When Ga6SbN2As5 in Cm is calculated with TPSS (remark: doubtful: it includes the strain energy of another functional's geometry), the formation enthalpy is -0.05 eV atom⁻¹.
We ran PBEsol on SrCaCu2O4 in #139 and found that its formation enthalpy is -1.83 eV atom⁻¹.
When Fe6BGe2 in #189 is calculated with LDA (remark: doubtful: it includes the strain energy of another functional's geometry), the formation enthalpy is -0.21 eV atom⁻¹.
When CuAgN2C2O2 in #2 (P-1 order with 0% unlike pairs) is calculated with rev-vdW-DF2, the formation enthalpy is 0.35 eV atom⁻¹.
We ran PBEsol+D3 on Cu2PbAs2 in #122 and found that its formation enthalpy is 0.25 eV atom⁻¹.
When NbRhCu2Ni2 in #44 is calculated with PBEsol, the formation enthalpy is -0.19 eV atom⁻¹.
When Cs3AlF6 in #139 is calculated with vdW-DF-cx, the formation enthalpy is -3.43 eV atom⁻¹.
When RuNiAl2 in #123 is calculated with HSE06 (remark: doubtful: the reference from which the result counts may be unsound), the formation enthalpy is -0.85 eV atom⁻¹.
When HfPdGa in #189 is calculated with r2SCAN, the formation enthalpy is -0.74 eV atom⁻¹.
We ran mBEEF on Pb3S2Te in P-3m1 (P3m1 order with 33% unlike pairs) (remark: doubtful: it includes the strain energy of another functional's geometry) and found that its formation enthalpy is -0.49 eV atom⁻¹.
We ran r2SCAN on Sr2HfSnSe6 in #99 and found that its formation enthalpy is -1.27 eV atom⁻¹.
We ran optPBE-vdW on CaNiGa6 in #123 and found that its formation enthalpy is -0.35 eV atom⁻¹.
We ran PBEsol on HgCdSSe in #8 and found that its formation enthalpy is -0.41 eV atom⁻¹.
We ran rev-vdW-DF2 on Zr3Br2Cl4 in #156 and found that its formation enthalpy is -1.78 eV atom⁻¹.
We ran WC on Cd5S4Se in #87 (remark: doubtful: it includes the strain energy of another functional's geometry) and found that its formation enthalpy is -0.53 eV atom⁻¹.
We ran PBEsol on Nb4AlC3 MAX phase and found that its formation enthalpy is -0.66 eV atom⁻¹.
We ran rSCAN on Hf3ZrSi2Te2 in P3m1 (remark: doubtful: it includes the strain energy of another functional's geometry) and found that its formation enthalpy is -0.87 eV atom⁻¹.
When CdBe2HgSe4 in #121 is calculated with PET-OMat-S (machine-learned potential), the formation enthalpy is -0.53 eV atom⁻¹.
We ran BEEF-vdW on GeHfS2Te2 in #164 and found that its formation enthalpy is -0.44 eV atom⁻¹.
We ran OFR2 on ZnSiSe in #156 and found that its formation enthalpy is 0.06 eV atom⁻¹.
When PdCdCu3 in #15 is calculated with r2SCAN, the formation enthalpy is -0.07 eV atom⁻¹.
When WFe2Ni5 in #139 is calculated with rev-vdW-DF2 (remark: doubtful: it includes the strain energy of another functional's geometry), the formation enthalpy is 0.02 eV atom⁻¹.
When MgZrIrRh in #111 is calculated with r2SCAN+rVV10, the formation enthalpy is -0.80 eV atom⁻¹.
When Fe4Pt3Ni in Pmmm is calculated with MACE-MPA-0 (machine-learned potential), the formation enthalpy is -0.19 eV atom⁻¹.
When LaZrNbO6 in #163 is calculated with r2SCAN, the formation enthalpy is -3.46 eV atom⁻¹.
When Sr2LuRuO6 in #123 is calculated with SevenNet-l3i5 (machine-learned potential) (remark: not the ground state), the formation enthalpy is -2.31 eV atom⁻¹.
When LiBiO2 in #129 is calculated with LDA (remark: doubtful: it includes the strain energy of another functional's geometry), the formation enthalpy is -1.68 eV atom⁻¹.
When UPTe in P4/nmm is calculated with HSE06 (remark: doubtful: it relaxed to a cell whose proportions differ from the given one's by over 8%), the formation enthalpy is -1.18 eV atom⁻¹.
We ran PET-OMat-S (machine-learned potential) on CoIn2Ni2 in #107 and found that its formation enthalpy is 0.04 eV atom⁻¹.
We ran HSE06 on BiAsO4 in #88 and found that its formation enthalpy is -1.33 eV atom⁻¹. Experiment gives BiAsO4 (phase not stated) a formation enthalpy of -795.21 kJ/mol (298.15 K).
We ran PET-OMat-S (machine-learned potential) on Cr2CN in Ama2 and found that its formation enthalpy is -0.29 eV atom⁻¹.
When CrPt4 in #2 is calculated with r2SCAN (remark: doubtful: it includes the strain energy of another functional's geometry), the formation enthalpy is -0.21 eV atom⁻¹.